Compound; Space group; System; Theory; Result
Gd4Zr3O12; P-1; -; r²SCAN; "root-mean-square displacement of gadolinium atoms along a at 298 K 0.064 angstrom; u_rms(Gd) along b at 298 K 0.065 angstrom; r.m.s. amplitude of thermal vibration of Gd along the c-axis at T = 298 K 0.065 angstrom; root-mean-square displacement of zirconium atoms along a at 298 K 0.060 angstrom; u_rms(Zr) along b at 298 K 0.063 angstrom; r.m.s. amplitude of thermal vibration of Zr along the c-axis at T = 298 K 0.065 angstrom"
AgAlSiTe4; I-4; at 300 K; r²SCAN+rVV10; "3rd-order/2nd-order force ratio in percent for thermal displacements with classical statistics 19; 4ph percentage of the scattering rate of heat-carrying modes 11; Wigner coherence term as a percentage of total κL 2"